β-V2N [P-31m], dilute Mo solute | r2SCAN | enthalpy of solution of Mo substituting for V 0.64 eV | V-site substitutional solution enthalpy of Mo at solute saturation 0.64 eV | volume change per Mo atom substituting for V 3.0 Å³ | binding energy between a vacancy and substitutional molybdenum on the vanadium site 0.51 eV